{"formula": "SiHCl3 on Co/Si-terminated CoSi(100) with 0.6 iPr-dad nm⁻² preadsorbed", "case": "1.56 nm² cell, iPr-dad: 1,4-diisopropyl-1,4-diazabutadiene", "xc": "rev-vdW-DF2", "d_min(Si–Co), adsorbate Si to surface Co [Å]": 2.19, "d_min(H–Co), adsorbate H to surface Co [Å]": 1.51, "d_min(Cl–Co), adsorbate Cl to surface Co [Å]": 2.36, "maximum Cl–Si bond distance in the adsorbate [Å]": 2.27, "d(Si–H) in the adsorbate [Å]": 1.88}